GGA-PBE predicts that the (010) surface of NbV (space group Cmmm) (13.9 Å film) has an avg. NN distance r_NN of 2.652 Å, a distance between the top and bottom atomic planes of the slab of 11.62 Å and a shortest interatomic distance d_min of 2.612 Å.
GGA-PBE gives the (10-10) surface of PdNiBi2 (space group P-3m1) (14.7 Å film) an avg. NN distance r_NN of 2.719 Å, a distance between the top and bottom atomic planes of the slab of 13.14 Å and a shortest interatomic distance d_min of 2.680 Å.